Calculated properties

We ran rev-vdW-DF2//r²SCAN+rVV10 on the reaction 1/2 H2(g) → H(surface) on β-Si$_3$N$_4$(10-10) (clean starting surface, H(ads) surface density 6.0 nm⁻²) (surface area of 1.32 nm² per cell) (remark: not checked against measurements; a rebuilt layer, which a real surface needn't reach) and found that its average reaction energy from zero to this coverage is -1.53 eV and its mean energy change of the reaction on going from 4.5 nm⁻² to this coverage is -1.38 eV.

We ran RPBE//r²SCAN+rVV10 on the reaction H2O(g) → O(surface) + H2(g) on rearranged form of bare C54-TiSi$_2$(001), after adsorbing 11.5 O per nm² (surface area of 1.57 nm² per cell) (remark: not checked against measurements; a rebuilt layer, which a real surface needn't reach; r2SCAN+rVV10's magnetism here may be an artefact) and found that its average reaction energy from zero to this coverage is -1.17 eV.

When the reaction H(surface) + 1/2 Br2(g) → Br(surface) + 1/2 H2(g) on diamond(100)-(2×1), with one H on each dimer atom, after replacing 7.9 H per nm² by Br (1.01 nm² cell) is calculated with HSE06//r²SCAN+rVV10 (remark: r2SCAN+rVV10 missed its lab check on metals), the average reaction energy from zero to this coverage is 0.60 eV.

When the reaction H(g) → H(surface) on initially bare Ag(111), after adsorbing 3.5 H per nm² (0.86 nm² cell) is calculated with r²SCAN+rVV10 (remark: this method missed its lab check), the average reaction energy from zero to this coverage is -2.26 eV.

When the reaction 1/2 S2(g) → S(surface) on S/Al(100) with 12.6 S atoms nm⁻² adsorbed on the originally clean surface (surface area of 1.27 nm² per cell) is calculated with rev-vdW-DF2//r²SCAN+rVV10 (remark: r2SCAN+rVV10 missed its lab check; a rebuilt layer, which a real surface needn't reach), the average reaction energy from zero to this coverage is -2.58 eV and the mean energy change of the reaction on going from 9.4 nm⁻² to this coverage is -2.73 eV.

When the reaction OH(surface) + 1/2 Cl2(g) → Cl(surface) + 1/2 O2(g) + 1/2 H2(g) on GaN(10-10) with 1.0 × 10¹⁴ OH cm⁻² replaced by Cl, starting from one OH per top Ga and one H per top N (surface area of 0.99 nm² per cell) is calculated with r²SCAN+rVV10 (remark: not checked against measurements), the average reaction energy from zero to this coverage is 0.95 eV.

We ran rev-vdW-DF2//r²SCAN+rVV10 on the reaction O(g) → O(surface) on initially bare cubic TaN(100), after adsorbing 5.2 O per nm² (0.77 nm² cell) (remark: not checked against measurements; a rebuilt layer, which a real surface needn't reach; the starting surface has a lower form) and found that its average reaction energy from zero to this coverage is -7.05 eV.

When the reaction O(surface) + F2(g) → 2 F(surface) + 1/2 O2(g) on α-quartz SiO$_2$(0001) carrying 9.7 F/nm², where 0.7 O/nm² were each replaced by 2 F (surface area of 1.44 nm² per cell) is calculated with HSE06//r²SCAN+rVV10 (remark: not checked against measurements), the average reaction energy from zero to this coverage is -3.81 eV.

We ran r²SCAN+rVV10 on the reaction H(g) → H(surface) on 4H-SiC(000-1) with one H on each top C atom, after adsorbing 8.1 H per nm² (surface area of 0.98 nm² per cell) (remark: this method missed its lab check on metals; a rebuilt layer, which a real surface needn't reach; on the hexagonally stacked one of this polytype's two terraces) and found that its average reaction energy from zero to this coverage is -2.20 eV.

We ran r²SCAN+rVV10 on the reaction O(g) → O(surface) on Ge(111):Cl (1 ML Cl on the top Ge atoms) after adsorption of 0.8 O per nm² (surface area of 1.25 nm² per cell) (remark: this method missed its lab check on metals; a rebuilt layer, which a real surface needn't reach) and found that its average reaction energy from zero to this coverage is -4.41 eV.

When the reaction O(surface) + H2S(g) → S(surface) + H2O(g) on initially bare α-Al2O3(0001), after replacing 2.9 O per nm² by S (surface area of 1.37 nm² per cell) is calculated with HSE06//r²SCAN+rVV10 (remark: not checked against measurements; a rebuilt layer, which a real surface needn't reach), the average reaction energy from zero to this coverage is 0.52 eV and the mean energy change of the reaction on going from 0.7 nm⁻² to this coverage is 0.12 eV.

We ran r²SCAN+rVV10 on the reaction HBr(g) → Br(surface) + 1/2 H2(g) on Br/Rh(100) with 3.5 Br atoms nm⁻² adsorbed on the originally clean surface (surface area of 1.15 nm² per cell) (remark: this method missed its lab check; its electronic state is in doubt) and found that its average reaction energy from zero to this coverage is -2.24 eV.

When the reaction HCl(g) → HCl(surface, split or whole) on (100)-(2×1) Si$_{0.5}$Ge$_{0.5}$ with a single H on each dimer atom, having adsorbed 3.3 HCl per nm² (surface area of 1.23 nm² per cell) is calculated with RPA@PBEsol//r²SCAN+rVV10 (remark: r2SCAN+rVV10 missed its lab check on metals; a rebuilt layer, which a real surface needn't reach; one random arrangement of the alloy), the average reaction energy from zero to this coverage is -0.78 eV.

When the reaction H(surface) + 1/2 I2(g) → I(surface) + 1/2 H2(g) on Si(110), H-capped at every top Si atom, with I in place of 4.8 H per nm² (surface area of 1.25 nm² per cell) is calculated with HSE06//r²SCAN+rVV10 (remark: r2SCAN+rVV10 missed its lab check on metals), the average reaction energy from zero to this coverage is -0.56 eV.

When the reaction 1/2 F2(g) → F(surface) on F/Au(111) with 6.9 F atoms nm⁻² adsorbed on the originally clean surface (surface area of 0.87 nm² per cell) is calculated with RPBE//r²SCAN+rVV10 (remark: r2SCAN+rVV10 missed its lab check; a rebuilt layer, which a real surface needn't reach), the average reaction energy from zero to this coverage is -1.37 eV and the mean energy change of the reaction on going from 4.6 nm⁻² to this coverage is -1.53 eV.

We ran rev-vdW-DF2//r²SCAN+rVV10 on the reaction HF(g) → F(surface) + 1/2 H2(g) on F/Nb(110) with 6.5 F atoms nm⁻² adsorbed on the originally clean surface (surface area of 0.92 nm² per cell) (remark: r2SCAN+rVV10 missed its lab check) and found that its average reaction energy from zero to this coverage is -2.08 eV.

When the reaction 1/2 F2(g) → F(surface) on F/Cu(100) with 3.9 F atoms nm⁻² adsorbed on the originally clean surface (surface area of 1.01 nm² per cell) is calculated with r²SCAN+rVV10 (remark: this method missed its lab check), the average reaction energy from zero to this coverage is -3.30 eV and the mean energy change of the reaction on going from 1.0 nm⁻² to this coverage is -3.30 eV.

When the reaction HI(g) → I(surface) + 1/2 H2(g) on initially unpassivated ZrN(100) with iodine adsorbed to an areal density of 4.8 atoms/nm² (surface area of 0.84 nm² per cell) is calculated with r²SCAN+rVV10 (remark: not checked against measurements), the average reaction energy from zero to this coverage is -2.46 eV.

We ran RPBE//r²SCAN+rVV10 on the reaction O(surface) + 2 HCl(g) → 2 Cl(surface) + H2O(g) on rearranged bare monoclinic ZrO$_2$(001) after replacement of 0.9 O/nm² with 2 Cl each (surface area of 1.07 nm² per cell) (remark: not checked against measurements) and found that its average reaction energy from zero to this coverage is -2.03 eV.

We ran HSE06//r²SCAN+rVV10 on the reaction HF(g) → F(surface) + 1/2 H2(g) on initially bare GaAs(110), after adsorbing 5.9 F per nm² (1.35 nm² cell) (remark: r2SCAN+rVV10 missed its lab check on metals; a rebuilt layer, which a real surface needn't reach) and found that its average reaction energy from zero to this coverage is -0.55 eV.

We ran RPBE//r²SCAN+rVV10 on the reaction F(g) → F(surface) on F/W(100) with 7.5 F atoms nm⁻² adsorbed on the originally clean surface (surface area of 0.80 nm² per cell) (remark: r2SCAN+rVV10 missed its lab check; r2SCAN+rVV10's magnetism here may be an artefact) and found that its average reaction energy from zero to this coverage is -5.30 eV.

When the reaction NH3(g) → N(surface) + 3/2 H2(g) on N/Ru(10-10) with 13.1 N atoms nm⁻² adsorbed on the originally clean surface (surface area of 0.92 nm² per cell) is calculated with RPBE//r²SCAN+rVV10 (remark: r2SCAN+rVV10 missed its lab check; a rebuilt layer, which a real surface needn't reach; r2SCAN+rVV10's magnetism here may be an artefact), the average reaction energy from zero to this coverage is 0.94 eV.

When the reaction O(surface) + 2 HCl(g) → 2 Cl(surface) + H2O(g) on clean rutile GeO$_2$(110) surface after O → 2 Cl exchange at 2.8 O sites per nm² (surface area of 1.07 nm² per cell) is calculated with rev-vdW-DF2//r²SCAN+rVV10 (remark: not checked against measurements; sensitive to the slab's thickness), the average reaction energy from zero to this coverage is -0.95 eV and the mean energy change of the reaction on going from 1.9 nm⁻² to this coverage is -0.70 eV.

We ran HSE06//r²SCAN+rVV10 on the reaction H(g) → H(surface) on 1L-MoS$_2$ after adsorption of 1.4 H/nm² (surface area of 1.40 nm² per cell) (remark: not checked against measurements) and found that its average reaction energy from zero to this coverage is -0.93 eV.